DFT results

| compound | system | functional | remark | result |
|---|---|---|---|---|
| Si–O bond cleavage in Si(OH)F2-OSi(OH)3 (SiO2 cluster model) by two HF molecules in aqueous solution | 3 further explicit waters, etchant at 1 mol/L, its parts already together, associative path | ωB97M-V/SMD//B3LYP-D4 | this method missed its lab check | ΔE(IM3, adduct) relative to separated reactants -93.4 kJ/mol; TS4 electronic energy for the H-transfer step referenced to the reactants at infinite separation -88.5 kJ/mol; E(adduct INT4) − E(separated reactants) -97.7 kJ/mol; relative electronic energy of the Si–O bond-breaking transition state TS5 (separated reactants as zero) -71.0 kJ/mol; product complex (PC) electronic energy relative to infinitely separated reactants -82.1 kJ/mol |
| H3O⁺-assisted Si–O bond scission by HF in the hafnium silicate cluster SiF3-OHf(OH)3 in water | 3 further explicit waters, etchant at 1 mol/L, its parts already together, associative path | ωB97M-V/SMD//B3LYP-D4 | this method missed its lab check; includes the metal's uptake of water; the metal may hold too few waters; forms with a further bridge, which can be much lower, were left out | ΔE(IM3, adduct) relative to separated reactants -182.1 kJ/mol; electronic energy of the fourth transition state relative to the separated reactants (Si-O breaks and H transfer) -148.4 kJ/mol; product complex (PC) electronic energy relative to infinitely separated reactants -169.6 kJ/mol |